Calculated properties

## an O vacancy with added NH near the interface of amorphous SiO2 on amorphous InGaZnO4 (model 2), 1.3 Å into the amorphous InGaZnO4 from interface 2
DFT-r2SCAN results
remark: one site in one model; shallow levels aren't counted; the passivant doesn't stay bonded at the defect; includes a wider rearrangement of the stack; its depth differs with its charge
stable charge state q at E_F = E_V (amorphous InGaZnO4): 4 e
stable defect charge for the Fermi level at the bottom of the conduction band of amorphous InGaZnO4: 0.00 e

## O vacancy near the amorphous Al2O3/amorphous InGaZnO4 interface, site in the amorphous InGaZnO4 film, 2.5 Å off interface 2, bonds to 1 gallium, 2 indium and 1 zinc
DFT-r2SCAN results
remark: one site in one model; shallow levels aren't counted; a nearby site is lower; a lower state of another sort isn't counted; a lower structure may be missing
stable charge state q at E_F = E_V (amorphous InGaZnO4): 2 e
stable defect charge for the Fermi level at the bottom of the conduction band of amorphous InGaZnO4: 0.00 e